P2S2Se [Immm] / HSE06 / calculated band-gap energy 0.00 eV
AlPOSe$_3$ [P1] / mBEEF / calculated band-gap energy 2.73 eV
RbMgSb [P4/nmm], pressure: 1.5 GPa / WC / calculated band-gap energy 1.10 eV
Mg$_3$Ca [I4/mmm] / HSE06 / calculated band-gap energy 0.00 eV
BaCaBeSb$_2$ [Cmc2$_1$], pressure: 2 GPa / HSE06 / calculated band-gap energy 0.54 eV
MgTaAu$_2$ [I4/mmm], with the lattice vectors of MgTaIr$_2$ / OFR2 / calculated band-gap energy 0.00 eV
Zr$_6$Ta$_3$Ir$_2$Rh [Cmmm], +2.25% (100) biaxial strain, out-of-plane dimension fixed / HSE06 / calculated band-gap energy 0.00 eV
La$_2$SbSe [P4/mmm] / LDA+SOC / calculated band-gap energy 0.00 eV
LiBaP [P$\bar{6}$m2] / GW (G0W0 from PBE) / calculated band-gap energy 1.15 eV
YVO$_4$ [P4/nbm] / r2SCAN / calculated band-gap energy 2.63 eV [observed: YVO4 (I41/amd): band gap = 3.8 eV]
Cd$_2$MnI$_6$ [P$\bar{3}$1m], with the lattice vectors of Ca$_2$MnI$_6$ / HSE06 / calculated band-gap energy 3.09 eV
HfGeO$_4$ [I4$_1$/amd] / PBEsol / calculated band-gap energy 4.19 eV